Computed values

[detailed balance with unit sticking on optB88-vdW//rev-vdW-DF2] SiH3F adsorbed on Mo(111) (remark: the same calculation in rev-vdW-DF2 missed its lab check on binding energies; some starts fell apart, so it may be short-lived): common logarithm of the desorption rate coefficient k_des in s⁻¹ at 200 °C = 1.1, common logarithm of the desorption rate coefficient k_des in s⁻¹ at 300 °C = 3.7, common logarithm of the desorption rate coefficient k_des in s⁻¹ at 400 °C = 5.5
[detailed balance with unit sticking on r2SCAN+rVV10//rev-vdW-DF2] Si-terminated hexagonal MoSi₂(101̄1) with adsorbed SiF₃N(CH₃)₂ (remark: the same calculation in rev-vdW-DF2 missed its lab check on binding energies): common logarithm of the desorption rate coefficient k_des in s⁻¹ at 200 °C = 11.7, common logarithm of the desorption rate coefficient k_des in s⁻¹ at 300 °C = 12.6, common logarithm of the desorption rate coefficient k_des in s⁻¹ at 400 °C = 13.1
[detailed balance with unit sticking on r2SCAN+rVV10//rev-vdW-DF2] SiF2 adsorbed on Si-terminated C49-TiSi2(021) (axes a < c < b) (remark: the same calculation in rev-vdW-DF2 missed its lab check on binding energies): common logarithm of the desorption rate coefficient k_des in s⁻¹ at 200 °C = -7.7, common logarithm of the desorption rate coefficient k_des in s⁻¹ at 300 °C = -3.4, common logarithm of the desorption rate coefficient k_des in s⁻¹ at 400 °C = -0.5
[detailed balance with unit sticking on rev-vdW-DF2] CH₃/Ru(0001) (remark: this method missed its lab check on binding energies): common logarithm of the desorption rate coefficient k_des in s⁻¹ at 200 °C = -9.2, common logarithm of the desorption rate coefficient k_des in s⁻¹ at 300 °C = -4.7, common logarithm of the desorption rate coefficient k_des in s⁻¹ at 400 °C = -1.6
[detailed balance with unit sticking on rev-vdW-DF2] O₂/Rh(211) (remark: this method missed its lab check on binding energies; some starts fell apart, so it may be short-lived): common logarithm of the desorption rate coefficient k_des in s⁻¹ at 200 °C = -6.6, common logarithm of the desorption rate coefficient k_des in s⁻¹ at 300 °C = -2.6, common logarithm of the desorption rate coefficient k_des in s⁻¹ at 400 °C = 0.2
[detailed balance with unit sticking on rev-vdW-DF2] AlHBr2 adsorbed on Al-terminated γ-TiAl(110) (remark: this method missed its lab check on binding energies): common logarithm of the desorption rate coefficient k_des in s⁻¹ at 200 °C = -4.4, common logarithm of the desorption rate coefficient k_des in s⁻¹ at 300 °C = -0.6, common logarithm of the desorption rate coefficient k_des in s⁻¹ at 400 °C = 1.9